First-principles data

At the HSE06 level, a neutral vacancy on the calcium sublattice in PbFCl-type CaClH (space group P4/nmm) (48-site supercell, all Δμ = 0 relative to the elemental phases) (remark: doubtful: it includes the strain energy of another functional's geometry) shows a defect formation energy of 8.64 eV.
At the r²SCAN level, a zinc-on-indium substitution (next to 2 In and 10 Ir) in In3Ir5 (space group Cmmm) (16.7% Zn doping) shows a N(E) within ~0.4 eV of E_F of 0.880 states/eV per atom.
At the r²SCAN level, a lead-on-titanium substitution in A15 PtTi3 (sublattice concentration 1/24) shows an energy of substitution of 1.12 eV.
At the SCAN+rVV10 level, PdPtRhTi (space group P-1) shows a N(E) within ~0.4 eV of E_F of 0.590 states/eV per atom.
According to GGA-PBEsol, a phosphorus-on-sulfur substitution in CdCs2S2 (space group Ibam) (sublattice concentration 1/12) has a net μ_spin per cell of 1 μ_B and a maximum spin magnetic moment on a single atom of 0.495 μ_B.
According to GGA-PBEsol, a tellurium-on-antimony substitution (site 2 of 2) in BiLa4Sb3 (space group I4/mmm) (sublattice concentration 1/12) has a N(E) within ~0.4 eV of E_F of 0.204 states/eV per atom.
At the OFR2 level, a sulfur-on-nitrogen substitution (next to 2 Al and 2 Ga) in AlGa2N4Y (space group Pmm2) (25% S doping) shows a calculated width of the largest electronic gap close to E_F of 1.058 eV and a calculated occupied-unoccupied gap of 0.000 eV.
According to BLYP, AsBa2MgSb (space group Cmc2_1) has an effective mass of electrons of 0.37 m_e.
At the HSE06 level, Al2As5Ga6N3 (space group P1) (remark: doubtful: the step to a band edge, which was taken from another method's bands, may not hold here) shows a calculated occupied-unoccupied gap of 0.123 eV.
At the LDA level, a fluorine-on-oxygen substitution in LiNO3 (space group C2/c) (sublattice concentration 1/18) (remark: doubtful: it includes the strain energy of another functional's geometry) shows an energy of substitution of 0.34 eV.
According to r²SCAN, the (110) surface of Al4PdY5 (space group P4/mmm) (10.0 Å thick film) has a WF of 3.34 eV.
At the r²SCAN level, the (111) surface of In2NY6 (space group Fm-3m) (11.1 Å thick film) shows an E_surf of 1.06 J m⁻².
At the MS-PBEl level, Mg substituting for Sc in Sc2Mn3Al (space group R-3m) (1 in 8) (remark: doubtful: it includes the strain energy of another functional's geometry) shows an energy of substitution of 0.81 eV.
At the HSEsol level, the (11-20) surface of CoPt2Rh (space group R-3m) (5.4 Å thick film) (remark: doubtful: it includes the strain energy of another functional's geometry) shows an E_surf of 2.33 J m⁻².
At the HSE06 level, a germanium-on-silicon substitution (site 2 of 4) in C5Si4W (space group P3m1) (sublattice concentration 1/16) (remark: doubtful: it includes the strain energy of another functional's geometry) shows an energy of substitution of 1.40 eV.
According to r2SCAN+rVV10, a neutral vacancy on the selenium sublattice (next to 4 Co) in Co5NiSe8 (space group I-4m2) (28-atom supercell) (remark: doubtful: the cells may be in different spin or electronic states, so their differences needn't come from the stated change) has a net μ_spin per cell of 3.943 μ_B.
At the SOGGA level, Co2CuNi3 (space group P-3m1) shows a N(E) within ~0.4 eV of E_F of 1.254 states/eV per atom, a DOS spin polarization near E_F of -64.34 % and a maximum spin magnetic moment on a single atom of 1.683 μ_B.
According to GGA-PBEsol, the (11-20) surface of HfNb2VN4 (space group P3m1) (5.9 Å film) has a N(E) within ~0.2 eV of E_F of 0.657 states/eV per atom, a DOS spin polarization near E_F of 11.30 % and a maximum spin magnetic moment on a single atom of 0.562 μ_B.
According to DD-PBE0, Al3N2P (space group Cm) has a calculated width of the largest electronic gap close to E_F of 1.147 eV and a calculated occupied-unoccupied gap of 1.147 eV.
At the rev-vdW-DF2 level, the (100) surface of InPt2SbSr (space group P2_1/m) (9.4 Å thick film) shows a N(E) within ~0.2 eV of E_F of 0.497 states/eV per atom.
At the vdW-DF-C09 level, a lead-on-antimony substitution in Sb3Sn (space group R-3m) (sublattice concentration 1/24) shows a N(E) within ~0.4 eV of E_F of 0.384 states/eV per atom.
At the GGA-PBEsol level, a hafnium-on-yttrium substitution in AlGeY (space group I4/mmm) (sublattice concentration 1/10) shows an energy of substitution of 0.89 eV.
According to LDA, Mg2PtSn (space group P4/mmm) has a calculated energy gap of 0.00 eV.
At the SevenNet-0 (machine-learned potential) level, Ge2O8SiTi (space group Pmmm) shows an enthalpy of formation of -2.22 eV per atom.